With MEAM (force field), we obtain for the PdNi2 (10-11) surface (No. 164) (slab thickness = 8.8 Å) a surface energy of 1.71 J/m². With PBEsol, we obtain for a neutral Ti vacancy in TiNi5As (P4/mmm) (28-atom cell, from the pure elements) a defect formation energy of 3.22 eV. With PBEsol+SOC, we obtain for iron platinum (No. 12) a theoretical band gap of 0.00 eV. Experimentally, FePt (P4/mmm) has a band gap of 0 eV (metallic, no gap). Calculations on Nb8CN3 (P-3m1) with r2SCAN+SOC yield a density of states within about 0.4 eV of the Fermi level of 0.414 states/eV per atom.